DFT results

formula, space group, system, functional, defect formation energy [eV]
ZrTiS2Se2, P3m1, "neutral Se interstitial, under -3% of biaxial strain in the (0001) plane, 24-atom cell, from the pure elements", SevenNet-l3i5+D3(BJ) (machine-learned potential), 0.9